Compound, Case, Theory, Remark, Result
near-interface N_O with added H in a-SiO2/a-InGaZnO4 (model 2), "depth in a-InGaZnO4 = 1.5 Å, relative to interface 1", TASK, one site in one model; a metastable level in HSE06; the passivant doesn't stay bonded at the defect; includes a wider rearrangement of the stack; an unsure charge correction; its depth differs with its charge; the same calculation in HSE06 missed its lab check, thermodynamic charge-state transition energy (+3/+2) measured from the valence band top of amorphous InGaZnO4 1.28 eV
V_O–2H complex near the interface of a-Al2O3 on a-InGaZnO4, "depth in a-InGaZnO4 = 0.7 Å, relative to interface 2", HISS, one site in one model; one charge is only metastable; the same calculation in HSE06 missed its lab check, thermodynamic charge-state transition energy (+2/+1) measured from the valence band top of amorphous InGaZnO4 6.14 eV